Calculated properties

N on O's site in amorphous InGaZnO4 of low density (5.24 g/cm³) (at an O site originally bonded to Zn at 1.99 Å, Zn at 2.00 Å, In at 2.05 Å, In at 2.16 Å, Fermi level at the conduction band minimum, against ½N2 and ½O2) was studied in DFT-HSE06 (remark: a learned potential made the glass; not checked against measurements, and a related check on crystals missed; a single hole may be bound too weakly; one site in one model), where its E^f (q = 0) equals 4.86 eV.